clinopyroxene CaGe<sub>2</sub>O<sub>6</sub>Zn by r²SCAN => hole mass in the heaviest direction 9.67 mₑ, holes' distance to the next band at their edge 0.08 eV, electrons' least distance to the next band, among the states near their edge 2.24 eV, holes' least distance to the next band, among the states near their edge 0.00 eV, distance from the electrons' edge to the other spin's 0.00 eV, distance from the holes' edge to the other spin's 0.00 eV
BeCaN<sub>2</sub>Sr in #123 by an independent-particle absorption spectrum (r2SCAN, shifted to HSE06's gap) => electronic permittivity by independent particles 4.94, spread of the onset of absorption between polarisations 0.25 eV, calculated height of the onset of absorption above the band gap 0.94 eV